- HgGaS$_2$Cl(001) surface (I$\bar{4}$2d, #122): band alignment in G0W0 (on r2SCAN's bands) ionisation energy by G0W0 at the most stable face 8.23 eV, electron affinity by G0W0 5.37 eV
- Li$_4$Zn$_2$InSbS$_8$(001) surface (P222, #16): band alignment in G0W0 (on r2SCAN's bands) (remark: about 0.8 eV less on a face of like energy) ionisation energy by G0W0 at the most stable face 7.73 eV, electron affinity by G0W0 4.35 eV